1. 1T-HfS2 (P-3m1): GW (G0W0 from PBE) calculated Eg^dir 2.883 eV
2. tetragonal AgCd2CCl (P4/mmm), [100]–[001] shear strain: +1.5%: r²SCAN strain-induced change in total energy 0.247 meV atom⁻¹, shear stress 0.283 GPa
3. monoclinic Pd3Cd3As2 (Pm): GGA-PBE cell volume per atom 20 Å³/atom
4. tetragonal SnSi5 (I-4m2): PET-MAD-S 1.6 (machine-learned potential) cell volume per atom 22 Å³/atom